Computed values

Q: What does r²SCAN+rVV10 give for FeTi₂Si₂ (space group C2/m)?
A: The computed energy band gap is 0.0 eV.

Q: What does LDA give for CsYMnCl₆ (space group P-31m)?
A: The maximum site-projected spin moment is 4.297 μ_B.

Q: What does HSE06 give for V₆WFe (space group Amm2) (under biaxial strain of +1% in the (001) plane, other dimensions fixed)?
A: The computed energy band gap is 0.0 eV.

Task: estimate the SOGGA11-X result for ScIn₆GaN₈ (space group P3m1).
Answer: computed energy band gap 3.0 eV

Task: estimate the r²SCAN+D3(BJ) result for Sr₃Bi₂Se₆ (space group R-3m) (uniaxial [1-100] strain of -1.2%).
Answer: computed lowest direct bandgap 1.014 eV

Task: estimate the PET-OMat-S (machine-learned potential) result for PtCo₃Ni (space group R3m) (uniaxial [010] strain of -0.75%).
Answer: energy difference ΔE with respect to the unstrained lattice 0.613 meV/atom and σ_uniaxial (tensile > 0) -2.243 GPa

Task: estimate the BLYP result for VCo₆Ge (space group P4/mmm).
Answer: magnetic moment per atom 0.6 μ_B/atom

Task: estimate the PBEsol result for Fe₈Co₃Pt₂Ni₃ (space group Amm2) (+0.8% isotropic strain within the (100) plane).
Answer: a 2.572 Å, b-axis lattice constant 5.170 Å, unit cell dimension c 28.01 Å, calculated density 10.61 g/cm³, average nearest-neighbor distance ⟨dNN⟩ 2.502 Å and shortest Co–X distance (X in the first shell) 2.449 Å

Q: What does PET-OMAD-S (machine-learned potential) give for LuMgSn₂ (space group P4/nmm)?
A: The Voigt–Reuss–Hill shear modulus is 26.87 GPa, the VRH Young's modulus is 69.63 GPa, the second-order elastic constant C11 is 85.44 GPa, the second-order elastic constant C12 is 58.52 GPa, the second-order elastic constant C13 is 39.96 GPa and the second-order elastic constant C33 is 71.67 GPa.

Q: What does HSE06 give for PdNi2InSb (space group P3m1) (+1% biaxial strain in the (0001) plane)?
A: The computed energy band gap is 0.0 eV.

Task: estimate the r2SCAN result for Ni₂Cu₄Al (space group R3m) (-2.4% isotropic strain within the (0001) plane).
Answer: electronic DOS in a window of about ±0.2 eV centered on the Fermi energy 0.568 states/eV per atom and maximum site-projected spin moment 0.449 μ_B

Q: What does PBEsol give for Zn₂InAl₃O₈ (space group Cm)?
A: The heat of formation is -2.4 eV/atom.

Task: estimate the QSGW result for InBiSi₂O₇ (space group C2).
Answer: computed energy band gap 6.1 eV

Task: estimate the SevenNet-l3i5 (machine-learned potential) result for BiInO3 (space group Pnma).
Answer: bulk modulus B 129 GPa

Q: What does GFN1-xTB (tight binding) give for Ga₂AlPAs₂ (space group P3m1)?
A: The bulk modulus B is 61 GPa.

Task: estimate the WC result for Nb₅Mo₄ (space group P-3m1).
Answer: cell volume per atom 17 Å^3/atom